DFT results

[a collision-limit estimate on CCSD(T)//PBE0-D3(BJ)] gas-phase reaction InCl(NMe2)2 → In(NMe2)2 + Cl (remark: not checked against measurements; a structure keeps a stray imaginary mode; the program warned about an electronic state): log10(k∞,max/s⁻¹) at 200 °C = -25.8, log10(k∞,max/s⁻¹) at 300 °C = -18.3, log10(k∞,max/s⁻¹) at 400 °C = -13.0
[PBEsol ΔSCF on r²SCAN+rVV10 geometries] Si-terminated bare CoSi₂(111) surface (outermost trilayer Si-Co-Si), C atom (bonded to 3 H and O) of intact adsorbed MeOH, coverage 0.91 per nm² (remark: not checked against measurements): core-level C 1s binding-energy shift (relative to C bonded to 3 H and O in gaseous MeOH, after adding the adsorbate-free surface's work function) = -0.67 eV
[r²SCAN+rVV10] rutile TiO₂ supercell (8 formula units) with 1 Ga and 1 P substituting for Ti atoms, lowest arrangement found, stress-free, space group Cm, the ideal rutile cell's axes a ≤ b (remark: this method missed its lab check; functionals give different space groups; the cell is polar, so this may be a frozen ferroelectric's response; undoped rutile TiO2 comes out much too soft): soft-mode frequency (E ∥ a) = 25 1/cm, soft-mode frequency along the b axis = 25 1/cm, soft phonon frequency for polarization along c = 144 1/cm, a-axis soft-mode contribution normalized to the a-axis ionic dielectric constant = 0.39, Δε_soft/ε_ion along b = 0.39, relative contribution of the soft mode to the lattice dielectric constant along c = 0.31
[PBE0-D3(BJ)/SMD//B3LYP-D4] water-induced Si–N bond scission in aqueous Si(CH₃)₃-NHSiH₃ (a molecular model of SiCN), 3 further explicit waters, in pure water, direct path with no adduct (remark: this method missed its lab check): free energy of the pre-reaction complex with respect to the isolated reactants at 25 °C = 15.8 kJ/mol, Gibbs free energy of the transition state (Si–O formation, Si–N cleavage and H transfer) relative to the separated reactants at 25 °C = 121.7 kJ/mol, Gibbs free energy of the product complex relative to the separated reactants at 25 °C = -14.2 kJ/mol
[DLPNO-CCSD(T)/CBS//B3LYP-D4 plus ωB97M-V/SMD solvation] reaction in which H₂O₂ oxidizes the Si-Si bond of the silicon model cluster SiH₂(OH)-SiH₂OH in water, 3 further explicit waters, etchant at 1 mol/L, an alternative to the lowest path found, multistep oxidation (remark: this method missed its lab check): Gibbs free energy barrier at 25 °C (largest rise from the reactants or any preceding minimum) = 96.5 kJ/mol
[r²SCAN with semicore states] amorphous InGaZnO4 of low density (5.24 g/cm³), O atom (bonded to 3 In at 2.07 to 2.15 Å), defect-free, quenched sample 6 (remark: such values missed their lab check; a learned potential made the glass): ¹⁷O quadrupole coupling constant (C_Q) = 4.71 MHz
[transition-state theory on r²SCAN+rVV10] otherwise H-terminated Si(110), reaction AsH3(g) → AsH2* + H* (dissociative adsorption; AsH2 goes to the Si atom and H to the Ge atom) at two bonded surface atoms (bare Si and bare Ge), 1.25 nm² cell (remark: this method missed its lab check on barriers): log10(k/s⁻¹) from the adsorbed state at 800 °C = 10.5, log10(k/s⁻¹) from the adsorbed state at 1000 °C = 10.8
[r²SCAN+rVV10] HCl-modified hydroxylated α-cristobalite SiO₂(101), starting from 4.9 single silanols per nm² and adsorbing 1.2 HCl per nm², 1.63 nm² cell (remark: from a provisional projection): mean ICOHP of the intact Si–O back bonds before modification, for surface Si bonded to 1 Cl of the added atoms = -8.97 eV, ICOHP_avg,after of retained Si–O back bonds for surface Si coordinated by 1 added Cl = -8.92 eV